Calculated properties

rhombohedral SnInAu₂ (space group R3m) / DFT (PBEsol) / Drude plasma energy (mean over directions): 7.205 eV / Drude plasma energy (in the basal plane): 7.313 eV / Drude plasma energy (along c): 6.982 eV / resistivity times mean free path, ρλ (mean over directions): 10.69 10⁻¹⁶ Ω m² / resistivity times mean free path, ρλ (in the basal plane): 10.43 10⁻¹⁶ Ω m² / resistivity times mean free path, ρλ (along c): 11.24 10⁻¹⁶ Ω m²
Ga3Sn (space group Pm-3m) / r2SCAN meta-GGA / Drude plasma energy (mean over directions): 11.71 eV / resistivity times mean free path, ρλ (mean over directions): 5.859 10⁻¹⁶ Ω m²
hexagonal IrLaP (space group P6₃/mmc) / DFT (PBEsol) / Drude plasma energy (mean over directions): 4.570 eV / Drude plasma energy (in the basal plane): 5.159 eV / Drude plasma energy (along c): 3.070 eV / resistivity times mean free path, ρλ (mean over directions): 11.36 10⁻¹⁶ Ω m² / resistivity times mean free path, ρλ (in the basal plane): 9.592 10⁻¹⁶ Ω m² / resistivity times mean free path, ρλ (along c): 18.02 10⁻¹⁶ Ω m²
hexagonal Rh₃CaSiGe (space group P-6m2) / r2SCAN meta-GGA / Drude plasma energy (mean over directions): 5.138 eV / Drude plasma energy (in the basal plane): 3.018 eV / Drude plasma energy (along c): 7.809 eV / resistivity times mean free path, ρλ (mean over directions): 14.13 10⁻¹⁶ Ω m² / resistivity times mean free path, ρλ (in the basal plane): 32.43 10⁻¹⁶ Ω m² / resistivity times mean free path, ρλ (along c): 6.635 10⁻¹⁶ Ω m²
cubic ZnGe₂ (space group Fm-3m) / r2SCAN meta-GGA / Drude plasma energy (mean over directions): 9.097 eV / resistivity times mean free path, ρλ (mean over directions): 8.754 10⁻¹⁶ Ω m²
hexagonal InRh₃CaGe (space group P-6m2) / r2SCAN meta-GGA / Drude plasma energy (mean over directions): 5.317 eV / Drude plasma energy (in the basal plane): 2.867 eV / Drude plasma energy (along c): 8.269 eV / resistivity times mean free path, ρλ (mean over directions): 11.97 10⁻¹⁶ Ω m² / resistivity times mean free path, ρλ (in the basal plane): 29.93 10⁻¹⁶ Ω m² / resistivity times mean free path, ρλ (along c): 5.439 10⁻¹⁶ Ω m²
tetragonal Zn₂BaAs₂ (space group P4/mmm) / DFT (PBEsol) / Drude plasma energy (mean over directions): 4.934 eV / Drude plasma energy (in the basal plane): 3.542 eV / Drude plasma energy (along c): 6.924 eV / resistivity times mean free path, ρλ (mean over directions): 18.68 10⁻¹⁶ Ω m² / resistivity times mean free path, ρλ (in the basal plane): 28.50 10⁻¹⁶ Ω m² / resistivity times mean free path, ρλ (along c): 11.06 10⁻¹⁶ Ω m²
tetragonal Cd₂Sr₂SiGe (space group P4mm) / r2SCAN meta-GGA (remark: doubtful) / Drude plasma energy (mean over directions): 1.662 eV / Drude plasma energy (in the basal plane): 2.011 eV / resistivity times mean free path, ρλ (mean over directions): 111.3 10⁻¹⁶ Ω m² / resistivity times mean free path, ρλ (in the basal plane): 76.39 10⁻¹⁶ Ω m² / resistivity times mean free path, ρλ (along c): 1317 10⁻¹⁶ Ω m²
cubic InSr₃O (space group Pm-3m) / DFT (PBEsol) / Drude plasma energy (mean over directions): 2.865 eV / resistivity times mean free path, ρλ (mean over directions): 21.82 10⁻¹⁶ Ω m² / Poisson's ratio (Hill average): 0.317
RhAgCu4 (space group F-43m) / DFT (PBEsol) / Drude plasma energy (mean over directions): 4.942 eV / resistivity times mean free path, ρλ (mean over directions): 10.99 10⁻¹⁶ Ω m² / Poisson's ratio (Hill average): 0.330 / longitudinal speed of sound in a polycrystal: 5.047 km/s / transverse speed of sound in a polycrystal: 2.545 km/s / elastic Debye temperature: 365.1 K
hexagonal La₂Cu₂GeSn (space group P-6m2) / r2SCAN meta-GGA (remark: doubtful) / Drude plasma energy (mean over directions): 2.063 eV / Drude plasma energy (along c): 0.882 eV / resistivity times mean free path, ρλ (mean over directions): 57.04 10⁻¹⁶ Ω m² / resistivity times mean free path, ρλ (along c): 179.7 10⁻¹⁶ Ω m²
Cu4Si (space group I-42m) / DFT (PBEsol) / Drude plasma energy (mean over directions): 4.073 eV / Drude plasma energy (in the basal plane): 3.991 eV / Drude plasma energy (along c): 4.233 eV / resistivity times mean free path, ρλ (mean over directions): 21.99 10⁻¹⁶ Ω m² / resistivity times mean free path, ρλ (in the basal plane): 22.77 10⁻¹⁶ Ω m² / resistivity times mean free path, ρλ (along c): 20.57 10⁻¹⁶ Ω m²
hexagonal zirconium nickel tin (ZrNiSn) (space group P6₃mc), at the lattice parameters of ZrPdSn / DFT (PBEsol) (remark: doubtful) / Drude plasma energy (mean over directions): 1.530 eV / Drude plasma energy (along c): 1.084 eV / resistivity times mean free path, ρλ (along c): 101.1 10⁻¹⁶ Ω m²
orthorhombic Pt₂Ti (space group Cmcm) / DFT (PBEsol) (remark: doubtful) / Drude plasma energy (mean over directions): 3.992 eV
tetragonal ZrHfSi₂As₂ (space group P4mm) / r2SCAN meta-GGA / Drude plasma energy (mean over directions): 5.043 eV / Drude plasma energy (in the basal plane): 5.931 eV / Drude plasma energy (along c): 2.439 eV / resistivity times mean free path, ρλ (mean over directions): 15.48 10⁻¹⁶ Ω m² / resistivity times mean free path, ρλ (in the basal plane): 11.40 10⁻¹⁶ Ω m² / resistivity times mean free path, ρλ (along c): 54.62 10⁻¹⁶ Ω m²
cubic CuAgLaY (space group F-43m) / DFT (PBEsol) / Drude plasma energy (mean over directions): 4.644 eV / resistivity times mean free path, ρλ (mean over directions): 12.20 10⁻¹⁶ Ω m² / Poisson's ratio (Hill average): 0.349 / longitudinal speed of sound in a polycrystal: 3.689 km/s / transverse speed of sound in a polycrystal: 1.775 km/s / elastic Debye temperature: 207.6 K
cubic Cu₄ZnLa (space group F-43m) / DFT (PBEsol) / Drude plasma energy (mean over directions): 4.206 eV / resistivity times mean free path, ρλ (mean over directions): 12.49 10⁻¹⁶ Ω m² / Poisson's ratio (Hill average): 0.373 / longitudinal speed of sound in a polycrystal: 4.184 km/s / transverse speed of sound in a polycrystal: 1.882 km/s / elastic Debye temperature: 254.8 K
rhombohedral Ga₂NAs (space group R3m), under 6 GPa / r2SCAN meta-GGA (remark: doubtful) / Drude plasma energy (mean over directions): 2.284 eV / Drude plasma energy (in the basal plane): 2.553 eV / Drude plasma energy (along c): 1.616 eV
tetragonal InIr₂Ti (space group I4/mmm), at the lattice parameters of HfIr₂In / r2SCAN meta-GGA (remark: doubtful) / Drude plasma energy (mean over directions): 4.688 eV / Drude plasma energy (in the basal plane): 2.037 eV / resistivity times mean free path, ρλ (mean over directions): 16.01 10⁻¹⁶ Ω m² / resistivity times mean free path, ρλ (in the basal plane): 77.25 10⁻¹⁶ Ω m²
tetragonal PtCuW₂ (space group P4/mmm) / r2SCAN meta-GGA / Drude plasma energy (mean over directions): 6.378 eV / Drude plasma energy (in the basal plane): 6.597 eV / Drude plasma energy (along c): 5.915 eV / resistivity times mean free path, ρλ (mean over directions): 7.285 10⁻¹⁶ Ω m² / resistivity times mean free path, ρλ (in the basal plane): 6.692 10⁻¹⁶ Ω m² / resistivity times mean free path, ρλ (along c): 8.853 10⁻¹⁶ Ω m²
BaSrCd2Zn2 (space group P-3m1), on the lattice of BaSrAg2Zn2 / r2SCAN meta-GGA / Drude plasma energy (mean over directions): 4.819 eV / Drude plasma energy (in the basal plane): 5.424 eV / Drude plasma energy (along c): 3.291 eV / resistivity times mean free path, ρλ (mean over directions): 13.89 10⁻¹⁶ Ω m² / resistivity times mean free path, ρλ (in the basal plane): 10.91 10⁻¹⁶ Ω m² / resistivity times mean free path, ρλ (along c): 30.67 10⁻¹⁶ Ω m²
tetragonal InSc₂ZnN (space group P4/mmm), at the lattice parameters of MgSc₂InN / r2SCAN meta-GGA (remark: doubtful) / Drude plasma energy (mean over directions): 2.935 eV / Drude plasma energy (along c): 2.831 eV / resistivity times mean free path, ρλ (along c): 34.86 10⁻¹⁶ Ω m²
HfZrC (space group Pmn21), on the lattice of HfTiC / DFT (PBEsol) (remark: doubtful: two programs disagree under PBEsol) / Drude plasma energy (mean over directions): 4.580 eV
tetragonal Ta₂LuGe₂ (space group I4/mmm) / DFT (PBEsol) / Drude plasma energy (mean over directions): 4.315 eV / Drude plasma energy (in the basal plane): 4.858 eV / Drude plasma energy (along c): 2.944 eV / resistivity times mean free path, ρλ (mean over directions): 18.76 10⁻¹⁶ Ω m² / resistivity times mean free path, ρλ (in the basal plane): 15.59 10⁻¹⁶ Ω m² / resistivity times mean free path, ρλ (along c): 31.65 10⁻¹⁶ Ω m²